DFT results

m-ZrO2 (010) slab in vacuum (P21/c, 6 cation layers), with 1 NH3 taken up on each face per 27 Å² cell / one-shot HSE06 on r2SCAN+rVV10 orbitals and geometries (remark: this method missed its lab check; sensitive to the arrangement of H; the k-mesh can miss a band edge) / E_vac − E_VBM(bulk) averaged over both surfaces: 7.39 eV
polar o-HfO2 (110) (bulk Pmn2_1, free-standing slab, 3 cation layers), indexed on a 3.4 × 5.1 × 3.8 Å cell, bare / one-shot HSE06 on r2SCAN+rVV10 orbitals and geometries (remark: this method missed its lab check; the k-mesh can miss a band edge) / E_vac − E_VBM(bulk) averaged over both surfaces: 7.90 eV
m-Hf0.5Zr0.5O2 (111) slab in vacuum (P21/c, 5 cation layers), Hf and Zr in alternate planes, with 4 HF taken up on each face per 49 Å² cell / one-shot HSE06 on r2SCAN+rVV10 orbitals and geometries (remark: not checked against measurements; sensitive to the arrangement of H; the k-mesh can miss a band edge) / IP (surface with the higher vacuum level): 8.30 eV / ionisation energy I measured to the lower of the slab's two vacuum levels: 8.25 eV / depth of the conduction band minimum below the higher of the two surface vacuum levels: 2.71 eV / EEA on the low-vacuum-level side of the slab: 2.65 eV / theoretical electronic band gap (counting any surface states): 5.60 eV